SiS2 (P21/c) | r2SCAN+rVV10 | occupation n_3p per Si atom: 2.2 | occupation n_3p per S atom: 4.5 | mean energy of the filled sulfur 3p states measured from the valence band edge: -2.25 eV